Simulation summary

Within PBEsol, Au2In3Sn (R3m) (+1.5% uniaxial strain along [1-100]) is found to have a DOS near EF (about ±0.2 eV) of 0.356 states/eV per atom, a total energy per atom referenced to zero strain of 0.876 meV per atom and a uniaxial stress (+ tensile, − compressive) of 0.753 GPa.
Within LDA, monoclinic InCoNb2S2 (#6) (-1.5% biaxial strain parallel to (001)) is found to have a DOS near EF (about ±0.2 eV) of 0.548 states/eV per atom.
rhombohedral ordered Si2.5Ge0.5C2 (#160) (at 7.5 GPa) was studied in PBE, where its DOS near EF (about ±0.2 eV) equals 0.117 states/eV per atom.
Within PBEsol, ilmenite-type MnCoO3 (ε_[0001] = -3%, uniaxial) is found to have a DOS near EF (about ±0.2 eV) of 0.609 states/eV per atom, a maximum site-projected spin moment of 2.534 μ_B, a total energy per atom referenced to zero strain of 5.638 meV per atom and a uniaxial stress (+ tensile, − compressive) of -6.125 GPa.
osbornite (titanium nitride) (at 12 GPa) was studied in PBEsol, where its DOS near EF (about ±0.2 eV) equals 0.381 states/eV per atom, its average vF equals 7.661 10⁵ m/s, its intraband plasma frequency ωp (isotropic average) equals 8.169 eV and its direction-averaged ρλ equals 5.817 10⁻¹⁶ Ω m². In the lab, TiN (Fm-3m) at ambient pressure shows a plasma energy of 7 eV.
PtNi3Ge2Si2 (Pm) (-1.5% biaxial strain in the (001) plane) was studied in PBEsol, where its DOS near EF (about ±0.2 eV) equals 0.357 states/eV per atom.
zinc-blende iron mononitride (#216) (ε_[110] = -0.8%, uniaxial) was studied in PBE, where its DOS near EF (about ±0.2 eV) equals 0.652 states/eV per atom, its average vF equals 3.661 10⁵ m/s, its total energy per atom referenced to zero strain equals 0.496 meV per atom and its uniaxial stress (+ tensile, − compressive) equals -1.858 GPa.
cubic nickel oxide (NiO) (#225) (-1.5% biaxial strain parallel to (001)) was studied in TPSS (remark: not the ground state), where its DOS near EF (about ±0.2 eV) equals 0.298 states/eV per atom, its average vF equals 2.779 10⁵ m/s, its degree of spin polarisation around EF equals 11.88 % and its maximum site-projected spin moment equals 1.576 μ_B. As measured, unstrained NiO (Fm-3m) has an ordered moment of 1.9 μB (for Ni).
Within LDA, tetragonal VCoSr2O6 (#123) (at 4 GPa) is found to have a DOS near EF (about ±0.2 eV) of 0.429 states/eV per atom and a degree of spin polarisation around EF of -62.70 %.
Within r2SCAN, NiSi (Pmmn) (-1.5% uniaxial strain along [001]) is found to have a DOS near EF (about ±0.2 eV) of 0.254 states/eV per atom, an average vF of 6.112 10⁵ m/s, a total energy per atom referenced to zero strain of 3.131 meV per atom and a uniaxial stress (+ tensile, − compressive) of -6.043 GPa.
Within PBE+D3(BJ), monoclinic ZnNTe3 (#12) is found to have a DOS near EF (about ±0.2 eV) of 0.507 states/eV per atom.
Within PBE, orthorhombic Ta3ZrSi4 (#25) is found to have a DOS near EF (about ±0.2 eV) of 0.441 states/eV per atom.
monoclinic PdTiZr2Si4 (#6) (-2.4% biaxial strain parallel to (010)) was studied in PBEsol, where its DOS near EF (about ±0.2 eV) equals 0.579 states/eV per atom, its total energy per atom referenced to zero strain equals 13.56 meV per atom and its mean in-plane stress σ∥ (positive = tensile) equals -5.723 GPa.
ZrRuSi (P-62m) (+2% biaxial strain in the (11-20) plane) was studied in AM05, where its DOS near EF (about ±0.2 eV) equals 0.459 states/eV per atom.
Within PBE, L21 GaMnNi2 is found to have a DOS near EF (about ±0.2 eV) of 0.663 states/eV per atom, an average vF of 4.364 10⁵ m/s, a degree of spin polarisation around EF of -34.91 % and a maximum site-projected spin moment of 3.589 μ_B. Measurements on GaMnNi2 (Fm-3m) find an ordered moment of 3.05 μB (for Mn, 220 K, powder neutron diffraction).
NbN (Fm-3m) was studied in LDA, where its DOS near EF (about ±0.2 eV) equals 0.492 states/eV per atom.
Within PBEsol, orthorhombic ordered Hf0.5Ti0.5Si2 (#38) (ε_[001] = +2%, uniaxial) is found to have a DOS near EF (about ±0.2 eV) of 0.225 states/eV per atom, a total energy per atom referenced to zero strain of 3.004 meV per atom and a uniaxial stress (+ tensile, − compressive) of 3.092 GPa.
Within PBE, Cd2SSe (R-3m) (at 2 GPa) (remark: doubtful) is found to have a DOS near EF (about ±0.2 eV) of 0.102 states/eV per atom.
Within vdW-DF-cx, tetragonal Pt3W4 (#107) is found to have a DOS near EF (about ±0.2 eV) of 0.625 states/eV per atom.
orthorhombic WZr2Ge6 (#21) (shear strain of +1.5% between the [100] and [010] directions) was studied in PBEsol, where its DOS near EF (about ±0.2 eV) equals 0.272 states/eV per atom, its total energy per atom referenced to zero strain equals 1.212 meV per atom and its σ_shear equals 1.615 GPa.
Within PBE, tetragonal Mn2OSe (#119) (remark: not the ground state) is found to have a DOS near EF (about ±0.2 eV) of 0.713 states/eV per atom, an average vF of 1.671 10⁵ m/s, a degree of spin polarisation around EF of 54.55 % and a maximum site-projected spin moment of 3.055 μ_B.
TaNbC2 (R-3m) (+2.25% uniaxial strain along [0001]) was studied in PBE, where its DOS near EF (about ±0.2 eV) equals 0.340 states/eV per atom, its average vF equals 7.504 10⁵ m/s, its total energy per atom referenced to zero strain equals 7.812 meV per atom and its uniaxial stress (+ tensile, − compressive) equals 10.02 GPa.
trigonal Ge2C (#156) was studied in PBEsol, where its DOS near EF (about ±0.2 eV) equals 0.168 states/eV per atom.
PdWSe4 (P2/m) was studied in r2SCAN+rVV10, where its DOS near EF (about ±0.2 eV) equals 0.550 states/eV per atom.
Within PBE, orthorhombic PtIrTa5Nb (#25) is found to have a DOS near EF (about ±0.2 eV) of 0.732 states/eV per atom.
orthorhombic Cu2Sr2SiGe (#25) (-2% biaxial strain parallel to (001)) was studied in PBE, where its DOS near EF (about ±0.2 eV) equals 0.594 states/eV per atom.
Within r2SCAN, hexagonal ordered Ta0.4Nb0.6N (#187) (-2.25% biaxial strain parallel to (0001)) (remark: doubtful) is found to have a DOS near EF (about ±0.2 eV) of 0.038 states/eV per atom.
MgCuO2 (P-6m2) was studied in AM05 (remark: doubtful: a missing or small moment may come from starting with too little spin, or none), where its DOS near EF (about ±0.2 eV) equals 0.453 states/eV per atom and its average vF equals 2.940 10⁵ m/s.
tetragonal PdIr2 (#139) (ε_[001] = -4.5%, uniaxial) was studied in LDA, where its DOS near EF (about ±0.2 eV) equals 1.110 states/eV per atom, its total energy per atom referenced to zero strain equals 26.75 meV per atom and its uniaxial stress (+ tensile, − compressive) equals -14.00 GPa.
tetragonal SnRuSr2O6 (#123) (at 5 GPa) was studied in AM05, where its DOS near EF (about ±0.2 eV) equals 0.465 states/eV per atom and its maximum site-projected spin moment equals 0.000 μ_B.
rhombohedral AlVO3 (#148) was studied in PBEsol (remark: doubtful: the average over energy may be far from the value at the Fermi level itself, and can even change the other way), where its DOS near EF (about ±0.2 eV) equals 0.547 states/eV per atom.
Within PBE+D3(BJ), hexagonal NbSSe (#187) (ε_[1-100] = +1.5%, uniaxial) (remark: doubtful: the differences between the cells may be largely numerical noise or rounding) is found to have a DOS near EF (about ±0.2 eV) of 0.902 states/eV per atom.